Computed values

With HSEsol, we obtain for NaLiCdO<sub>2</sub> in C2/m (+2.25% equibiaxial strain in (001)) an atomic volume of 13 Å³/atom.

Calculations on CsTlO<sub>2</sub> in R-3m with LDA yield an atomic volume of 17 Å³/atom.